[HISS] interstitial C near the interface of amorphous HfO2 on amorphous In3GaZn2O8, 0.9 Å into the amorphous In3GaZn2O8 from interface 2, bonded to 3 O at charge +4, bonded to 1 In + 2 O at charge +2 (remark: one site in one model; includes a wider rearrangement of the stack; not converged with the cell's size; its depth differs with its charge; the same calculation in HSE06 missed its lab check): U_eff (q = +3) = -2.50 eV
[r2SCAN+rVV10] a-GeSe2, reaction Ge-Se + H2S → Ge-SH + H-Se of one molecule with one Ge-Se bond, at one typical 2.39 Å bond of the attacked GeSe4 unit, leaving Se shared by 2 Ge with a bond angle of 80°, product-state values (remark: a learned potential made the glass): Bader charge on the attacked Ge atom = 1.08 e, Bader charge q(Se) of the leaving atom = -0.15 e, AIM charge on the sulfur atom from the reactant molecule = -0.39 e, Bader charge q(H) of the transferred atom = -0.06 e
[LAK on r2SCAN geometries] amorphous 5:1:6 indium-gallium-zinc oxide, O atom (bonded to 2 In and 2 Zn; 3.03 Å from the defect) at an O vacancy holding one H (charge -1; as H on metal; the missing O was bonded to 3 In and 1 Zn; nearest metals Zn at 1.7 Å, In at 1.9 Å, In at 2.7 Å, Zn at 3.1 Å and In at 3.2 Å) (remark: such values missed their lab check; a learned potential made the glass; metals trap two of the electrons, and in HSE06 such forms are almost never as stable as charge +1): ¹⁷O quadrupole coupling C_Q (eQV_zz/h) = -2.67 MHz
[LDA on r2SCAN+rVV10 geometries] shorted capacitor of tetragonal (P42/nmc) Hf0.5Zr0.5O2 (100) between O-ended IrO2(100) electrodes, 8 cation planes thick, ordered alloy, clamped to the polar phase's lattice, pseudocubic indices, fourfold axis in the plane along the polar phase's long axis, rutile IrO2 strained to fit the film, abrupt single-domain model (remark: not checked against measurements; an electrode reconstructed): magnitude of the film's internal electric field along the surface normal = 0.0 MV/cm
[r2SCAN+rVV10] slab of hexagonal wurtzite Ga0.67Sc0.33N(0001) in contact on both sides with the (0001) surface of short-circuited rhenium electrodes, thickness: 8 cation planes, alloy ordering: zigzag chains of the minority cation, electrodes: hcp Re strained to the film, domain state: single (remark: not checked against measurements; an interface reacted): out-of-plane polarization at the film center normalized to the bulk value = 101 %
[DD-PBE0 on r2SCAN geometries] interstitially incorporated Rh in H-containing amorphous SiBCN (8% H), q = +1 e, averaged over the simulation cells (remark: not checked against measurements; the glass is a bond-switching model; the guest binds to a flaw of the glass in some cells; charge or spin leaves the guest in some cells; a saddle is unconfirmed): migration barrier over 10 Å from the lowest-energy site = 3.25 eV
[LAK ΔSCF on r2SCAN geometries] amorphous 3:1:1 indium-gallium-zinc oxide, In atom (neighbours O at 2.07, 2.08 and 2.09 Å; H at 1.71 Å; nearest metal Zn at 3.05 Å; 1.71 Å from the defect) at an O vacancy holding one H (charge -1; as H on metal; the missing O was bonded to 3 In and 1 Ga; nearest metals Ga at 1.6 Å, In at 1.8 Å, In at 2.3 Å, In at 2.7 Å and In at 3.4 Å) (remark: not checked against measurements; a learned potential made the glass; metals trap two of the electrons, and in HSE06 such forms are almost never as stable as charge +1; without the cell's charged background, about 0.2 eV higher per unit of positive charge): In 3d chemical shift in binding energy, referenced to the average of all In sites in the defect-free film = -0.11 eV
[r2SCAN ΔSCF on r2SCAN+rVV10 geometries] bare hexagonal La2O3(0001), O atom (in OH; bonded to H, and to 3 La of the surface; donating an H bond to O) of reacted H2O2 (split into 2 × OH (on La)), coverage 0.83 per nm² (remark: not checked against measurements; other products may be lower): initial-state O 1s binding-energy shift referenced to O with H and O neighbors in gas-phase H2O2 = -2.77 eV
[r2SCAN+rVV10] clean Ir(111), gain peak (mostly the umbrella of CH3 bonded to Pt) in the infrared difference spectrum (after less before, reacting groups only, field normal to the surface, 20 cm-1 line width) of the step Pt(MeCp)Me3 → C9H15Pt* + H* (Pt(MeCp)Me3 dissociates at a C-H bond of the ring's methyl), in-plane cell area of 1.0 nm² (remark: not checked against measurements; the product may have lower forms): increase in IIR per cell, reported as one line of the same peak amplitude = 40 km/mol
[r2SCAN+rVV10] 2-atom Re nanocluster on a single-layer 1T-HfS2 nanosheet (remark: this method missed its lab check; reactions weren't searched for, so a lower one may exist): energy of a surface-bond-breaking form relative to the ground-state intact form = -2.32 eV
[r2SCAN+rVV10] Fe_3 cluster on the bare TiSi2(001) surface of the C54 phase, lowest-energy structure found, surface reactions included (remark: this method missed its lab check; may include a change of the surface itself; it reacts with the surface, and a lower structure may well be missing; its magnetic state differs between methods; the thin slab distorts; the surface is metastable, as it has a lower form): binding energy per atom relative to isolated adatoms (positive = bound) = 0.07 eV, energy per atom relative to the bulk metal = -0.20 eV, Eb = (E_slab + n E_atom − E_cluster/slab)/n = 5.09 eV
[r2SCAN+rVV10 on r2SCAN geometries] amorphous GeSe with one added W atom, charge q = +4, EF − E_VBM = Eg/2, mean of the per-cell minimum-energy sites (remark: not checked against measurements; a learned potential made the glass): insertion energy relative to bulk W = 2.63 eV, solution energy relative to a free W atom = -5.73 eV
[rev-vdW-DF2] amorphous SiO2 surface with 4.1 OH groups per nm², band of the O-H stretch of hydrogen-bonded OH bonded to Si (the higher in wavenumber of 2 such; one mode per cell) at the reacting site after the step O-H* + Si(nPr)(OMe)3 → O-Si(OMe)3* + C3H8, in-plane cell area of 1.5 nm² (remark: not checked against measurements; one small patch, and a learned potential made the glass; the product may have lower forms): integrated IR absorption intensity per cell, polarised along the surface normal = 2.7 km/mol
[LC-ωPBE-D3(BJ)/SMD//B3LYP-D4] aqueous Si–N bond cleavage in Si(NH2)F2-N(SiH3)2 (Si3N4 cluster model) by H2O with the assistance of NH3, 3 additional explicit water molecules, 1 M etchant, associative pathway, not the lowest path found (remark: this method missed its lab check; ωB97M-V's Si-N barriers are far below those from measured etch rates): Gibbs energy of activation at 25 °C taken as the largest increase from the reactants or any preceding minimum = 39.4 kJ/mol
[HSE] 4H-SiC (P63mc), vanadium (V, which isn't a vacancy) on Si's site next to a vacancy of C, in its lowest form at each charge (remark: the spin is unsure; it may have changed its form; not checked against measurements): CTL (0/-1) referenced to the valence band edge, cell volume changed hydrostatically by -1.5% = 1.743 eV
[r2SCAN+rVV10] Ir adatom on Mg(0001) (remark: the adatom is metastable, as it's lower once it enters or rearranges the surface): nearest-neighbor Mg distance at the lowest-energy site = 2.44 Å, elevation above the unadsorbed surface's outermost atom at the energetically lowest site = 1.37 Å, absolute value of the Hirshfeld-projected spin moment on the adatom, most stable site = 0.00 μ_B
[HSE06-D3(BJ)//r2SCAN+rVV10] Ge(111), with one H on each top Ge atom, etch step Br2(g) → Br (on a further Ge) + Br (on the site's own Ge), with the surface's Ge-Ge and Ge-Ge (the named bond) parted (the first reaction of Br2 near the Ge-Ge back bond of (*Ge)2GeBr2; once the site has reacted with 1 HBr), 1.25 nm² cell (remark: r2SCAN+rVV10 missed its lab check on barriers; a lower path may exist; another bond may react more easily): Ea from the adsorbed state = 0.91 eV, relative energy of the transition state, with the separated reactants as zero = 0.40 eV, reverse barrier = 0.45 eV
[r²SCAN] hafnium(III) nitride (Fm-3m), Mg_{i} diffusion: Bader charge of Mg in the lowest-energy configuration = 1.60 e, magnetic moment of Mg in the lowest-energy state = 0 μ_B, defect-induced volume change upon relaxation, lowest-energy state = 17.6 Å³, nearest magnesium-nitrogen separation in the lowest-energy state = 1.95 Å, nearest magnesium-hafnium separation in the lowest-energy state = 2.36 Å
[r2SCAN ΔSCF on r2SCAN+rVV10 geometries] anatase TiO2(001) hydroxylated to 4.7 terminal OH groups/nm², surface Ti atom (bonded to 5 O, and to O of the adsorbate; 1.6 Å below the adsorbate-free surface's top heavy atom) beside the adsorbed product of the step O-Ti(NMe2)3* + O3 → O-Ti(NMe2)2(NMeCH2-OOOH)* (earlier: Ti(NMe2)4 binds at O-H and loses NMe2 as HNMe2), surface coverage 0.78 nm⁻² (remark: its lab check passed, but had no case like this; the real surface's full reconstruction is left out; the product may have lower forms; less sure for a transition metal in a compound): initial-state Ti 2p3/2 chemical shift referenced to the substrate signal = -0.15 eV
[TASK on r2SCAN geometries] AlAs (F-43m) with Zn on 6.25% of the Al sites (1.4×10²¹ cm⁻³), periodic array of neutral dopants, at the undoped r2SCAN lattice, no spin-orbit coupling (remark: not checked against measurements): M_rms·V_cell for dopant scattering of holes (q = 0.78 Å⁻¹, states 0.18 eV from Ev) = 89 eV Å³
[ωB97X-D3(BJ)] gaseous La(OEt)3⁻, doublet, anion of: triethoxolanthanum: central atom–ligand distance d(La–O) = 2.225 Å, O-La-O bond angle (min.) = 106 deg, largest ∠O–La–O = 107 deg
[DD-PBE0 on HSE06 geometries] monoclinic hafnium dioxide, niobium–oxygen defect pair (Nb_{Hf}–O_{i}), charge -2, spin 1/2, about C1 symmetry, nucleus: Hf with 7 O at 2.03 to 2.33 Å, 3.41 Å from the atom with the most spin: site spin magnetisation (Voronoi-cell integration) = 0.003 electrons
[r2SCAN ΔSCF on r2SCAN+rVV10 geometries] TiN(100) (clean surface), N atom (in C6H18N3Zr; bonded to 2 C and Zr, and to Ti of the surface; one of 2 alike) of the adsorbed product of the step Zr(NMe2)4 → Zr(NMe2)3* + NMe2*, surface coverage 0.86 nm⁻² (remark: not checked against measurements; the program warned about the relaxation's electronic state; the product may have lower forms; the hole is probably overscreened in this small cell): N 1s XPS chemical shift vs. N bonded to 2 C and Zr in gas-phase Zr[N(CH3)2]4 (adsorbate-free surface work function added) = -1.00 eV, final-state (screening) part of the N 1s shift (relative to N bonded to 2 C and Zr in gaseous Zr(NMe2)4, after adding the adsorbate-free surface's work function) = -1.93 eV
[r²SCAN] amorphous InZnO_x (In/Zn = 2/1), In atom (with a share of the trapped electrons; neighbours O at 2.20, 2.20, 2.25 and 2.30 Å; nearest metal Zn at 2.60 Å; 1.84 Å from the defect) at an O vacancy (charge 0; the missing O was bonded to 1 In and 2 Zn; nearest metals Zn at 1.7 Å, In at 1.8 Å, Zn at 2.4 Å, In at 3.5 Å and In at 3.5 Å) (remark: a learned potential made the glass; includes a lasting rearrangement of the glass): change in s-orbital occupation in the atomic sphere relative to the same atom in the defect-free structure = 0.14
[rev-vdW-DF2] clean Mo(110), band of the bend of CH bonded to two C and two Mo (mixed with the C-C stretch of CH bonded to two C and two Mo; the 3rd highest in wavenumber of 7 such; 2 modes per cell) at the reacting site before the step C5H5* + H* → CpH (earlier: CpH dissociates at a bond to H), in-plane cell area of 1.1 nm² (remark: such values missed their lab check in r2SCAN+rVV10): ω_harm (intensity-weighted mean) = 1196 cm⁻¹
[r2SCAN+rVV10] a shorted capacitor of polar (Pca21) Hf0.5Zr0.5O2 (001) between C-ended TiC(111) electrodes, 8 cation planes thick, ordered alloy, rock-salt TiC strained to fit the film, single domain, polarization counted from cubic fluorite (remark: this method missed its lab check; an electrode reconstructed; an interface reacted; includes any change in the interface's bonding): change in electron Schottky barrier height on polarization reversal (P away from minus toward the electrode) = -0.48 eV, λ_eff = -0.035 Å
[RPBE] H diffusion along the coincidence interface of Rh(111) with N-terminated wurtzite AlN(000-1), matched at 4:3 surface cells, rotated by 30°, AlN strained by -0.1% and -0.1% (remark: the same calculation in r2SCAN missed its lab check; an idealized interface): total activation energy for diffusion along [-101] = 0.37 eV, total activation energy for diffusion along [1-21] = 0.37 eV, activation energy in the easiest direction minus the bulk value = 0.00 eV, minimum Qgb plus segregation energy, relative to lattice diffusion = -0.13 eV
[r2SCAN on r2SCAN+rVV10 geometries] H-covered Ru(0001) (θ = 1 ML, fcc sites), C atom (in C16H41HfN4, which has no bond to the surface; bonded to 2 H, N and C; C-N 1.46 Å, C-C 1.53 Å; one of 5 alike) of reacted Hf(NEt2)4 (turned into C16H41HfN4 (with H from the slab, with no bond to the surface)), surface coverage 0.63 nm⁻² (remark: other products may be lower): ground-state q_Bader(C) = 0.41 e, full span of initial-state C 1s XPS shifts within the set of like atoms (highest − lowest) = 0.69 eV
[r2SCAN + a Boltzmann size-effect model] D1a Ni4W, monocrystalline with (110) top facet, current flow in the plane of that facet and normal to [001], zero surface specularity (remark: not checked against measurements; its bulk resistivity comes from a calculation that missed its lab check): 295 K resistivity of a square nanowire, 5 nm × 5 nm cross-section = 67.0 uOhm cm, 295 K resistivity of a square nanowire, 10 nm × 10 nm cross-section = 49.2 uOhm cm, 295 K resistivity of a square nanowire, 20 nm × 20 nm cross-section = 40.4 uOhm cm
[ωB97X-D3(BJ)] an intermediate of the gas-phase protolysis IrF5I + HI → IrF4I2 + HF, quartet, whose only reacting bonds are the old Ir-F and the new H-F: iridium–fluorine distance for the bond that the reaction cleaves = 2.26 Å, Mayer bond order of the Ir–F bond broken in the reaction = 0.21, hydrogen–iodine distance for the bond that the reaction cleaves = 2.31 Å, Mayer bond order of the H–I bond broken in the reaction = 0.21, Ir–I separation for the bond created by the reaction = 4.07 Å, Mayer bond order (MBO) of the Ir–I bond created during the reaction = 0.00
[r2SCAN+rVV10] (OH + H)/AlN(10-10) at full coverage (one OH atop each surface Al, one H atop each surface N), band of the symmetric C-H stretch of CH3 bonded to Si (3 modes per cell) at the reacting site after the step O-H* + SiMe3(NMe2) → O-SiMe3* + HNMe2, in-plane cell area of 0.9 nm² (remark: the product may have lower forms): average interatomic distance in the bonds that stretch = 1.095 Å, Cartesian harmonic force constant k coupling the two atoms along their bond = 29.8 eV/Å²
[binary-encounter-Bethe (BEB) theory on G0W0 levels//ωB97X-D3(BJ)] gaseous PFCl2, name: dichlorofluorophosphine (remark: not checked against measurements): total ionisation cross section σ_ion for 100 eV electrons = 10.3 Å², total ionisation cross section σ_ion for 200 eV electrons = 8.23 Å², total ionisation cross section σ_ion for 500 eV electrons = 4.85 Å², total ionisation cross section σ_ion for 1000 eV electrons = 2.94 Å²